Simulation summary

At the r2SCAN level, Ca3Pd4Ge2 (C2/m) shows a plasma frequency of 4.00 eV, a rms Fermi velocity of 5.91 ×10⁵ m/s, a resistivity times mean free path of 20.2 ×10⁻¹⁶ Ω m², a lowest plasma frequency of 1.46 eV, a highest plasma frequency of 5.96 eV and a resistivity times mean free path along best axis of 10.4 ×10⁻¹⁶ Ω m².
According to r2SCAN, Yb2BeSi2O7 (P-421m) has a nearest neighbours (Si–O) of 1.60 Å, a nearest neighbours (Be–O) of 1.65 Å and a nearest neighbours (Yb–O) of 2.37 Å.